At the r²SCAN with a full core hole level, an O atom (neighbours Zn at 1.86 Å (which has 5 O), Ga at 1.88 Å (5 O), Zn at 1.94 Å (5 O)) in amorphous oxide of Ga and Zn in the atomic ratio 1:1 (pristine, quenched model 8, 1 eV broadening, energies calibrated against the measured ZnO peak) (remark: such values missed their lab check; a learned potential made the glass) shows a X-ray absorption onset E_onset at the O K edge (0.25 Mb criterion) of 532.14 eV, a centroid energy of the O K-edge absorption spectrum between 528 and 548 eV of 538.86 eV, a position of the 1st of 2 absorption peaks at the O K edge of 534.9 eV and a hν at the 2nd of 2 O K-edge absorption maxima of 546.5 eV. At the rev-vdW-DF2 level, *CHOH → *HCO + *H on the Si/Ti-terminated Ti5Si3(0001) facet (remark: the program warned about an electronic state) shows an O–H distance in the transition state, breaking bond of 1.26 Å, a magnitude of the imaginary vibrational wavenumber at the saddle point, slab kept rigid of 1285 cm-1, a net adsorbate charge at the transition state from Bader analysis of -1.07 e and a ZPE difference between transition state and initial state of -0.18 eV. At the r²SCAN molecular dynamics level, the recoil ejection of TiH from the surface of initially clean TiN(100) surface with H added to a coverage of 8.4 × 10¹⁴ cm⁻² (single-trajectory MD, 8.8 eV recoil of the whole TiH group along the outward surface normal, 4 Ti-N and 1 Ti-H bonds to the surface, Ti 2.78 Å below the highest atom, 0.71 nm² cell, 0 K) shows a peak restoring force F_max on TiH of 3.73 eV/Å, a height gain of the TiH at peak restoring force of 1.46 Å, a polar emission angle of TiH on clearing the surface of 45 deg, a lateral kinetic energy of TiH as it clears the surface of 0.29 eV, a rotational and vibrational kinetic energy of TiH on leaving the surface of 0.01 eV and a kinetic energy of the substrate when the TiH group clears the surface of 0.59 eV. According to HSE06, O_i in a-Ga-Zn-O (Ga:Zn = 2:1) (remark: a learned potential made the glass; not checked against measurements; it may sooner change its charge at most sites; a lower hop is often missed) has a standard deviation over sites of the lowest single-hop barrier (charge 0, the O-O bond passes to another pair of O) of 0.23 eV. According to r²SCAN on HSE06 geometries, substitutional niobium on the zirconium site complexed with the oxygen vacancy in monoclinic ZrO2 (charge +2, spin 1/2, on the O site with 3 Zr at a mean 2.09 Å, about C1 symmetry, nucleus: Nb with 6 O at 1.93 to 2.24 Å, part of the defect and with the most spin) (remark: transition-metal guests' couplings missed their lab check; the orbital term is left out, and may be large; in a test radical the isotropic part was over 25% off the all-electron value) has a dipolar ⁹³Nb hyperfine coupling T (A∥ = A_iso + 2T) of -75.6 MHz. According to rev-vdW-DF2, CH3C(CH2)CH2 adsorbed on Al-terminated NiAl(100) has a net atoms-in-molecules (AIM) charge of the adsorbate of -1.97 e, a change in work function due to adsorption of one adsorbate per 1.0 nm² of 0.13 eV and a maximum harmonic vibrational wavenumber of the adsorbate of 2963 cm-1. According to collision-limit rate theory on ωB97M-V//ωB97X-D3(BJ), the ligand-exchange pathway from MoH(O)2Br + BH3 to MoH2(O)2 + BH2Br in the gas phase (remark: not checked against measurements; no saddle was found, and the real rate may be far lower; the pair may be trapped as a complex) has an upper bound on log₁₀(k∞/k_coll) at 100 °C of -8.5, an upper bound on log₁₀(k∞/k_coll) at 200 °C of -6.7, an upper bound on log₁₀(k∞/k_coll) at 300 °C of -5.5 and an upper bound on log₁₀(k∞/k_coll) at 400 °C of -4.7. At the r²SCAN+rVV10 on rescaled rev-vdW-DF2 geometries level, Pd in place of one Ta atom 3.3 Å below the N-terminated ε-TaN(10-11) surface (remark: the same calculation in rev-vdW-DF2 missed its lab check on pure metals) shows a substitution energy E_sub (Pd on the Ta site, elemental solid reference states) of 3.84 eV. According to RPBE ΔSCF on r²SCAN+rVV10 geometries, a C atom (in CH3; bonded to 3 H, and to 3 Ta of the surface) of the adsorbed product of the step GaMe3 → GaMe2* + Me* on bare Ta(110) surface (surface coverage 0.81 nm⁻²) (remark: its lab check passed, but had no case like this; the product may have lower forms) has a C 1s binding energy (referenced to the Fermi level, calibrated to one measured line) of 284.26 eV. At the r²SCAN+rVV10 level, a free-standing (001) slab of monoclinic (P21/c) Hf0.5Zr0.5O2 with 6 cation layers (Hf and Zr in alternate planes, 2×1 cell, bare, doped with 1 La for Hf and 1 interstitial H per 53 Å² cell, dopants in the second cation layer at the face with the lower vacuum level before doping) (remark: not checked against measurements; includes a move of the H to the surface) shows a dopant solution energy (H2O and hexagonal La2O3 consumed, monoclinic HfO2 formed) of 0.141 eV per La and a dopant-induced change in the vacuum energy difference across the slab (surface with higher E_vac before doping minus the opposite surface) of 0.29 eV. At the LAK on r²SCAN geometries level, an O atom (bonded to 1 In and 2 Ga at 1.83 to 2.49 Å) in amorphous oxide of In and Ga in the atomic ratio 3:1 (quenched structure 7, no defects) (remark: such values missed their lab check; a learned potential made the glass) shows a ¹⁷O quadrupolar coupling constant C_Q of 5.23 MHz. At the r²SCAN+rVV10 level, the reaction Ga(NMe2)2* + F* + Ga(NMe2)3(g) → Ga(NMe2)3* + GaF(NMe2)2(g) at a top Ga atom (originally bonded to 3 N and 3 F) on GaN(0001) with F:Ga(top) = 3:4 (periodic surface cell, 1.40 nm² in area) (remark: not checked against measurements; a state may be metastable; includes a rearrangement of the surface; the polar slab has an unscreened field) shows a ΔE_uptake of the ligand of 1.11 eV. According to r²SCAN, a Ga atom (bonded to 4 O; 2.88 Å from the defect) at an O vacancy with one H 2.5 Å away (charge -1; as H on metal; the missing O was bonded to 2 In, 1 Ga and 1 Zn; the metals nearest to the vacant site are In at 1.8 Å, In at 1.9 Å, Ga at 2.3 Å, Zn at 2.5 Å and Zn at 3.7 Å) in In-Ga-Zn oxide (amorphous, 1:3:2 metal atomic ratio) (remark: not checked against measurements; a learned potential made the glass; metals trap two of the electrons, and in HSE06 such forms are almost never as stable as charge +1; without the cell's charged background, about 0.2 eV higher per unit of positive charge; with the core hole its sign may differ) has an initial-state ΔBE(Ga 1s) vs. the Ga mean in the defect-free film of 0.01 eV and a Ga 1s binding energy shift in the initial-state approximation, relative to the same atom without the defect of 0.09 eV. According to DD-r²SCAN, substitutional strontium on the hafnium site complexed with substitutional tantalum on the hafnium site in ordered Hf0.5Zr0.5O2 [Pc, #7] (alloy with ordered site occupancies, energetically preferred defect structure taken separately for each charge) (remark: the spin is unsure; the pair may not be bound; not checked against measurements) has an algebraically smallest eigenvalue of Pij, the elastic dipole tensor, in the -3 charge state with EF at the valence-band edge (positive if the crystal expands) of 12.8 eV, a P2 (principal elastic dipole components ordered P1 ≤ P2 ≤ P3, positive = expansive), q = -3, EF = E_VBM of 20.8 eV and a largest eigenvalue of the defect force-dipole tensor at charge -3, with the Fermi level at the valence band edge (positive when the defect expands the lattice) of 34.2 eV. At the r²SCAN+rVV10//rev-vdW-DF2 level, cyclo[CCH2CH2CHCHCH2CH2CH]* + O* → cyclo[CCH2CH2CHCHCH2CHCH]* + OH* on Rh(100) (remark: not checked against measurements) shows a reaction energy E_rxn, non-interacting separate adsorbates of -0.65 eV. According to HISS, an O DB with two Al back bonds near the amorphous Al2O3/monolayer WSe2 interface (1.3 Å into the amorphous Al2O3 from interface 1, total charge 0, reaction: O-H + H′2 → O-H′ + HH′) (remark: one path at one site in one model; not checked against measurements) has a forward barrier height of 0.97 eV, a back-reaction barrier, Eb,rev of 0.97 eV and a reaction energy, ΔE of 0.00 eV. At the harmonic transition-state theory on optB88-vdW//rev-vdW-DF2 level, SiH2Br2* → SiH2Br* + Br* on the Sc/Si-terminated ScSi(010) surface (lattice constants c < a < b) (remark: the same calculation in rev-vdW-DF2 missed its lab check on barriers; it probably has a faster way to split; no saddle was found on the path) shows a log10 of the reactive sticking probability at 300 °C of 0.0. According to binary-encounter-Bethe (BEB) theory on G0W0 levels//ωB97X-D3(BJ), gaseous In(OiPr) (name: isopropoxoindium) (remark: this method missed its lab check) has a peak total electron-impact ionisation cross-section of 15.4 Å². At the r²SCAN-D4/SMD//B3LYP-D4 level, the aqueous cleavage of the Si-Si bond of SiF3-SiH(SiH3)2 (a cluster model of silicon) by F⁻ (3 further explicit waters, etchant at 1 mol/L, associative path) (remark: this method missed its lab check) shows a Gibbs free energy barrier at 25 °C (largest rise from the reactants or any preceding minimum) of 48.8 kJ/mol and a base-10 logarithm of the per-bond Eyring rate in s⁻¹ at 25 °C and an etchant concentration of 1 mol L⁻¹ of 4.2. At the HSE06 ΔSCF on r²SCAN+rVV10 geometries level, a C atom (in C3H9Si; bonded to 3 H and Si; C-Si 1.85 Å) of reacted SiMe3Cl (split into C3H9Si (on O) and Cl (on Y)) on fluorinated bixbyite Y2O3(111) at a bridging F coverage of 3.1 nm⁻² (surface coverage 0.52 nm⁻²) (remark: not checked against measurements; other products may be lower) shows a C 1s core-electron binding energy shift (ΔCEBE) from the C site with 3 H and one Si as bonded neighbours in an isolated SiMe3Cl molecule of -1.16 eV. At the HSE06 level, Ga on Al's site next to Hf on Al's site in α-Al2O3 [R-3c] (in its lowest form at each charge) (remark: not checked against measurements) shows an algebraically smallest eigenvalue of Pij, the elastic dipole tensor, in the +1 charge state with EF at the valence-band edge (positive if the crystal expands) of 20.1 eV, a P2 (principal elastic dipole components ordered P1 ≤ P2 ≤ P3, positive = expansive), q = +1, EF = E_VBM of 20.1 eV and a largest eigenvalue of the defect force-dipole tensor at charge +1, with the Fermi level at the valence band edge (positive when the defect expands the lattice) of 23.4 eV. According to a mean-field microkinetic model on RPBE//rev-vdW-DF2 (worse than guessing on published processes), thermal MoSi2 ALD on Si-terminated hexagonal MoSi2(10-11) using a Mo(PF3)6/Si3H8 pulse sequence (doses: 10 Pa for 2 s then 100 Pa for 10 s, with 5 s purges) (remark: this model missed its lab check; no growth of MoSi2; that may be false, as this functional puts deposition too far uphill) has a net Mo loading per cycle at T = 100 °C of 0.00 atoms/nm², a net Si loading per cycle at T = 100 °C of 0.00 atoms/nm², a net Mo loading per cycle at T = 200 °C of 0.00 atoms/nm², a net Si loading per cycle at T = 200 °C of 0.00 atoms/nm², a net Mo loading per cycle at T = 300 °C of 0.00 atoms/nm² and a net Si loading per cycle at T = 300 °C of 0.00 atoms/nm². At the r²SCAN+rVV10 level, the band of the bend of GeH bonded to three Ge (10 modes per cell) at the reacting site before the step Ge-H* + Hf(NMe2)4 → Ge-Hf(NMe2)3* + HNMe2 on H-terminated Ge(111) (one H per surface Ge atom) (computational cell 1.2 nm² in area) shows an ω_harm (intensity-weighted mean) of 568 cm-1 and a harmonic band position after H → D exchange of 406 cm-1. At the DD-PBE0 on HSE06 geometries level, substitutional cobalt on the indium site in bixbyite In2O3 (charge -1, spin 3/2, on the In site with 6 O at a mean 2.19 Å, about C2 symmetry, nucleus: In with 6 O at 2.15 to 2.24 Å, 3.32 Å from the atom with the most spin, mean of 2 alike) shows a Voronoi atomic spin population ρ of -0.001 electrons.